Calculations on the reaction O-H* + InEt3 → O-InEt2* + C2H6 (first ligand exchange) on hydroxylated α-cristobalite SiO2(101) (single silanols, 4.9 OH/nm²) (in-plane supercell area of 1.63 nm²) with rev-vdW-DF2//r2SCAN+rVV10 (remark: not checked against measurements) yield a reactant adsorption energy (negative if bound) of -0.87 eV, an E(separated products) − E(separated reactants) of -1.98 eV, a reaction energy ΔE_r before product desorption, referenced to the separated reactants of -2.23 eV and a desorption energy of the gaseous byproduct of 0.25 eV.
Calculations on the reaction Ge-H* + ZrCl4 → Ge-Cl* + ZrHCl3 (ligand's swap with surface hydrogen) on Ge(100) (2×1) surface with two H per dimer, one on each dimer atom (A = 1.28 nm² per surface cell) with r2SCAN+rVV10 (remark: not checked against measurements) yield an adsorption energy before reaction (negative if bound) of -0.57 eV, an energy of reaction between isolated reactants and isolated products of 1.38 eV, an energy of the adsorbed products relative to the separated reactants, before desorption of 0.52 eV and a desorption energy E_des (gaseous product) of 0.86 eV.
Calculations on the reaction O-H* + SbCl3 → O-SbCl2* + HCl (first ligand exchange) on hydroxylated α-Al2O3(0001), with 15.3 bridging OH per nm² (1.37 nm² cell) with rev-vdW-DF2//r2SCAN+rVV10 (remark: not checked against measurements) yield an adsorption energy before reaction (negative if bound) of -0.92 eV, an energy of reaction between isolated reactants and isolated products of -0.16 eV, an E_rxn at the most stable site found (separated products vs. separated reactants) of -0.42 eV, an energy of the adsorbed products relative to the separated reactants, before desorption of -0.56 eV and a desorption energy E_des (gaseous product) of 0.40 eV.
Calculations on the etch step (*N)3Si(NH2) + HCl(g) → (*N)3SiCl + NH3(g) (HCl replacing NH2) on Si3N4 (amorphous, surface NH2: 4.3 nm⁻², surface NH: 4.3 nm⁻²) (at the Si atom initially coordinated to four N atoms at 1.72, 1.75, 1.77 and 1.77 Å, breaking the 1.72 Å bond, 1.16 nm² supercell) with HSE06-D3(BJ)//r2SCAN+rVV10 with a ωB97M-V cluster correction (remark: not checked against measurements; a proton is already shared or passed in the adsorbed state; one patch of a glass that a learned potential made; one site of one small amorphous model; the surface is metastable, as it has a lower form) yield a reactant adsorption energy (negative if bound) of -1.28 eV.
Calculations on the reaction HCl(g) → Cl* + H* (dissociative adsorption) at two atoms of one trimer (bare As and bare As) on clean InAs (111)B substrate with the (2×2) surface structure (A = 1.92 nm² per surface cell) with rev-vdW-DF2//r2SCAN+rVV10 (remark: not checked against measurements) yield an adsorption energy before reaction (negative if bound) of -0.27 eV, a reaction energy relative to the separated reactants of 0.86 eV and a reaction energy for the lowest-energy site found, from separated reactants to product of 0.86 eV.
With r2SCAN+rVV10, we obtain for the etch step HCl(g) → Cl (on 1 Zr) + H (on 1 O) (HCl splitting its H-Cl bond, starting over Zr and O) on fluorinated monoclinic ZrO2(001), with 7.5 bridging F per nm² (simulation cell of 1.07 nm²) (remark: not checked against measurements) a reactant adsorption energy (negative if bound) of -0.27 eV and a reaction energy from separated reactants to product of -1.30 eV.
With rev-vdW-DF2//r2SCAN+rVV10, we obtain for the etch step (*NH)(*O)SiF2 + HF(g) → (*NH)SiF3 + *OH (HF breaking the Si-O back bond; once the site has reacted with 1 HF) on amorphous Si2N2O with NH2, OH and NH surface densities of 1.7, 3.4 and 3.4 nm⁻², respectively (the Si atom with initial neighbours F 1.58 Å, F 1.60 Å, O 1.62 Å, N 1.68 Å, cleaving its 1.62 Å bond, 1.18 nm² slab cell) (remark: not checked against measurements; one patch of a glass that a learned potential made; one site of one small amorphous model; the surface is metastable, as it has a lower form) a reactant adsorption energy (negative if bound) of -0.99 eV and an energy of reaction from isolated reactants to product at the most favorable site sampled of -0.74 eV.
With rev-vdW-DF2//r2SCAN+rVV10, we obtain for the etch step (*Si)2(*SiI)SiI + HCl(g) → (*Si)2SiICl + *SiHI (HCl breaking the Si-Si dimer bond) on silicon (100) surface in the 2×1 reconstruction with one iodine atom at each end of every dimer (simulation cell of 1.18 nm²) (remark: not checked against measurements; includes the strain of a crowded layer) a reactant adsorption energy (negative if bound) of -0.21 eV and a reaction energy from separated reactants to product of 0.97 eV.
Calculations on the etch step CH3F(g) → CH3 (on 3 Ni) + F (on 3 Ni) (CH3F breaking its C-F bond) on bare Ni(111) (0.83 nm² cell) with r2SCAN+rVV10 (remark: not checked against measurements) yield an adsorption energy before reaction (negative if bound) of -0.34 eV and a reaction energy from the separated reactants to the product of -1.64 eV.
With RPBE//r2SCAN+rVV10, we obtain for the ligand transfer F* + Hacac → acac* + HF, which hands acac to a top Ca atom (originally bonded to 7 F) on CaF2(111) surface (surface area of 1.52 nm² per cell) (remark: not checked against measurements) an adsorption energy before reaction (negative if bound) of 0.17 eV, an E_rxn, isolated reactants to isolated products of 1.27 eV, a ΔE from separated reactants to adsorbed products, prior to desorption of 0.97 eV and a desorption energy of the product molecule of 0.30 eV.
Calculations on the reaction CBr4(g) → CBr3* + Br* (dissociative adsorption; CBr3 goes to the P atom and Br to the In atom) at two top atoms that face each other across a trough (bare In and bare P) on clean InP(110) (1.47 nm² cell) with r2SCAN+rVV10 (remark: not checked against measurements) yield an adsorption energy before reaction (negative if bound) of -0.74 eV and a reaction energy for the lowest-energy site found, from separated reactants to product of -2.11 eV.
With r2SCAN+rVV10, we obtain for the etch step *TiBr3 + HBr(g) → *TiBr3-Br + H (on 1 O), where Br is shared with Ti (HBr splitting its H-Br bond; once the site has reacted with 3 HBr) on anatase TiO2(001) without adsorbates (surface area of 1.28 nm² per cell) (remark: not checked against measurements; the surface is metastable, as it has a lower form) an adsorption energy before reaction (negative if bound) of -0.61 eV.